DFT results

formula	space group	functional	wavenumber of the lowest-lying optical phonon at the Brillouin zone centre (negative if imaginary) [cm^-1]
Hf3GaN2	Immm	PET-OMAD-S (machine-learned potential)	29.90
MgNb5O12	C2	MACE-MPA-0 (machine-learned potential)	-140.7
NiPdSi2O8	Imm2	PET-MAD-S 1.6 (machine-learned potential)	125.0
Ni8Ga	I4/mmm	PET-OMat-S (machine-learned potential)	161.4